Formula & Symmetry & Case & Theory & Remark & Result \\
\hline
surface reaction CH$_{3}$CH* → CH$_{3}$* + CH* on tetragonal MoSi$_{2}$(110) (Mo/Si termination) & - & - & rev-vdW-DF2 & not checked against measurements & reaction energy for separately adsorbed reactants and products -0.46 eV \\
A-lanthanum(III) oxide & - & Pt$_\text{i}$ center & DFT (r2SCAN) & this charge state isn't settled & closest platinum–lanthanum distance, charge state -2 2.66 Å \\
diamond-cubic germanium & #227 & Co$_\text{Ge}$ center, at the measured lattice, charge -1, spin 1, about C3v symmetry, nucleus: Co with 4 Ge at 2.36 to 2.39 Å, part of the defect and with the most spin & hybrid DFT (HSE06) & not checked against measurements; sensitive to the k-mesh; rough, as it's sensitive to the k-mesh & e²Qq/h (⁵⁹Co) 31.0 MHz; EFG asymmetry (V$_{xx}$ − V$_{yy}$)/V$_{zz}$ 0.00 \\
gas-phase reaction of Rh(hfac)(CO) with Si$_{2}$H$_{6}$ to give Rh(SiH$_{3}$)$_{2}$(hfac)(CO) & - & hfac: hexafluoroacetylacetonate & ωB97X-D3(BJ) & - & Hirshfeld stockholder charge of the first reactant's rhodium atom 0.31 e; d(Si–Si) of the reacting bond in the second reactant 2.33 Å; Si-Si Mayer bond order (reacting bond, second reactant) 0.95; Hirshfeld partial charge on Si at the reaction site of the second reactant 0.2 e \\
alpha-quartz germanium oxide & - & (Hf$_\text{Ge}$–V$_\text{O}$) defect complex, charge +1, spin 1/2, about C1 symmetry, nucleus: O with 2 Ge at 1.74 to 1.78 Å, 1.78 Å from the atom with the most spin & hybrid DFT (HSE06) & this charge is never the stable one & smallest-magnitude principal value of the ¹⁷O hyperfine tensor -6.58 MHz; oxygen-17 hyperfine interaction tensor eigenvalue with the middle absolute value -7.48 MHz; principal component of A(¹⁷O) with the largest absolute value -72.8 MHz; A$_{iso}$^core(¹⁷O) 18.2 MHz \\
amorphous In-Zn mixed oxide with a molar In-to-Zn ratio of 2:1 & - & O atom (neighbours In at 2.09 Å (which has 5 O), In at 2.17 Å (5 O), In at 2.19 Å (6 O), In at 2.35 Å (6 O)), quenched structure 7, no defects, broadening of 1 eV, energy axis shifted so the ZnO peak matches experiment & r2SCAN with a full core hole & not checked against measurements; a learned potential made the glass & absolute height of the 1st of 3 peaks in the oxygen K-edge absorption spectrum 1.21 Mb; O K-edge absorption cross section at the 2nd of 3 peaks 0.71 Mb; O K-edge absorption cross section at the 3rd of 3 peaks 0.57 Mb \\
O monovacancy close to the am-Al$_{2}$O$_{3}$/beta-Ga$_{2}$O$_{3}$(-201) heterointerface & - & 1.0 Å into the amorphous Al2O3 from interface 2, total charge 0, reaction: the O vacancy + H2 → 2 H on its cations & r2SCAN+rVV10 + transition-state theory with a kT/h prefactor & one path at one site in one model; not checked against measurements & order of magnitude, log10(k/s⁻¹), of the forward rate with zero-point vibrational energy correction at 125 °C 2.5; order of magnitude, log10(k/s⁻¹), of the forward rate with zero-point vibrational energy correction at 400 °C 7.0; log10(k$_{reverse}$ [s⁻¹]) at 125 °C, incl. ZPE -21.0; log10(k$_{reverse}$ [s⁻¹]) at 400 °C, incl. ZPE -6.9 \\
amorphous Ga-Zn mixed oxide with a molar Ga-to-Zn ratio of 2:1 & - & Zn atom (bonded to 4 O at 1.92 to 1.96 Å), quenched sample no. 7, free of defects & r2SCAN with semicore states & such values missed their lab check; a learned potential made the glass & ⁶⁷Zn C_Q 26.4 MHz \\
HfZrO4 & Pc & N on O's site next to N on O's site, polar orthorhombic phase, Hf and Zr in alternate (001) planes, charge -1, spin 1/2, on the O site with 2 Hf and 1 Zr at a mean 2.11 Å and the O site with 2 Hf and 2 Zr at a mean 2.19 Å, about C1 symmetry, nucleus: Zr with 5 O at 2.06 to 2.29 Å and 2 N at 2.09 to 2.21 Å, 2.21 Å from the atom with the most spin & hybrid DFT (HSE06) & this charge is never the stable one; the isotropic part is numerically unsure by about 3 MHz; the isotropic part lacks core polarization & A(⁹¹Zr) principal value (smallest in magnitude) 13.6 MHz; A(⁹¹Zr) principal value (middle in magnitude) 14.1 MHz; zirconium-91 principal hyperfine coupling (largest in magnitude) 14.5 MHz \\
gaseous Ti(NEtMe)2 & - & name: bis(ethylmethylamido)titanium & G0W0@ωB97X-D3(BJ)//ωB97X-D3(BJ) & not checked against measurements & electron binding energy of occupied level 19, numbered downward from the highest with degenerate levels taken together 21.3 eV; electron binding energy of occupied level 20, numbered downward from the highest with degenerate levels taken together 23.7 eV; electron binding energy of occupied level 21, numbered downward from the highest with degenerate levels taken together 26.8 eV \\
one W atom adsorbed on the Ti(0001) slab with an applied equibiaxial tensile strain of 3% & - & - & transition-state theory on r2SCAN+rVV10 & not checked against measurements; functionals disagree on its spin; the prefactor is assumed, and may be tenfold off & hopping rate per path in the easiest direction at 25 °C 4.3e+10 s⁻¹; hopping rate per path in the easiest direction at 100 °C 1.5e+11 s⁻¹ \\
reaction 1/2 [Cu(Me-amd)]2(g) + HCOOH(g) → Cu(s) + HMe-amd(g) + CO2(g) + 1/2 H2(g) & - & HMe-amd: N,N'-dimethylacetamidine, Me-amd: N,N'-dimethylacetamidinate & optB88-vdW//rev-vdW-DF2 & this method missed its lab check, putting depositions too far uphill & electronic energy change of the reaction, ΔE -0.66 eV; Gibbs reaction energy at 200 °C, all gases at 1 bar each -1.44 eV; Gibbs reaction energy at 300 °C, all gases at 1 bar each -1.58 eV; Gibbs reaction energy at 400 °C, all gases at 1 bar each -1.72 eV \\
SiO$_{2}$(101) (α-cristobalite, 4.9 NH$_{2}$/nm²) & - & band of the symmetric N-H stretch of NH2 bonded to Si (2 modes per cell) at the reacting site after the step N-H* + HfCl4 → N-HfCl3* + HCl, computational cell 1.6 nm² in area & DFT (PBEsol) & not checked against measurements; one of several forms of this termination; the product may have lower forms & infrared intensity per cell for polarization perpendicular to the surface 10 km/mol \\
thermal ALD of CoSi on Co/Si-terminated CoSi(100) from Co(iPr-amd)2, then SiH$_{3}$N(CH$_{3}$)$_{2}$ & - & doses: 10 Pa for 2 s then 100 Pa for 10 s, with 5 s purges, iPr-amd: N,N'-diisopropylacetamidinate & a mean-field microkinetic model on optB88-vdW//rev-vdW-DF2 (worse than guessing on published processes) & this model missed its lab check; growth from the precursor alone may be false; the precursor already loosens a ligand as it lands; the model has no sink for the precursor's carbon, so any that stays limits growth; no growth of CoSi, with solid Si3N4 favoured; that may be false, as this functional puts deposition too far uphill & net Co growth per cycle at 200 °C 0.00 atoms/nm²; net Si growth per cycle at 200 °C 0.00 atoms/nm² \\
anatase (titania) & - & Co$_\text{Ti}$ center, charge +1, spin 1, about Cs symmetry, nucleus: Ti with 6 O at 1.93 to 1.97 Å, 3.72 Å from the atom with the most spin & hybrid DFT (HSE06) & not checked against measurements; a lower, rearranged state exists & quadrupole coupling constant eQV_zz/h for titanium-47 10.7 MHz; EFG asymmetry (V$_{xx}$ − V$_{yy}$)/V$_{zz}$ 0.05 \\
adsorbed OH on bare Nb(110) & - & adsorbed without dissociation, 0.81/nm² & RPBE & - & shortest O-Nb bond length between adsorbate and surface 2.24 Å \\